[transition-state theory on HSE06-D3(BJ)//r²SCAN+rVV10 (no better than guessing on published processes)] Cu with native oxide, represented by Cu2O(100) bearing 5.6 bridging OH/nm², compared to a-SiO2 bearing 4.1 OH/nm², initial uptake of (ethylcyclopentadienyl)(pyrrolyl)ruthenium with no inhibitor, precursor partial pressure 10 Pa (remark: r2SCAN+rVV10 missed its lab check on sticking probabilities; first steps on ideal surfaces, not a film's selectivity; one patch of a glass that a learned potential made; the limits are for a further step that takes 1 s or no time; the slab has a lower form; this approach missed its lab check on selectivity; uptake on SiO2 is rough; uptake on oxidised Cu may be too high): log₁₀ of uptake rate on oxidized Cu over SiO2 (lower limit, 150 °C) = -10.1, log₁₀ of uptake rate on oxidized Cu over SiO2 (lower limit, 250 °C) = -9.2, log10(rox-Cu/r_SiO2) upper bound (150 °C) = 6.2, log10(rox-Cu/r_SiO2) upper bound (250 °C) = -4.1